YAlWO6 (P312, No. 149) | PET-MAD-S 1.6 (machine-learned potential) | elastic stiffness coefficient c44: 82.59 GPa | ν_H: 0.288 | v_L (polycrystal): 6.660 km s⁻¹ | polycrystalline shear wave velocity: 3.636 km s⁻¹ | Θ_D (elastic): 531.4 K